[DFT-r2SCAN] Co [Fm-3m, No. 225], N_i-O_i defect pair, 108-site supercell, N–O distance 4.30 Å, no shared host neighbors, N coordinated by 6 Co and O by 6 Co: magnetic moment of N = 0.03 μB, magnetic moment of O = 0.17 μB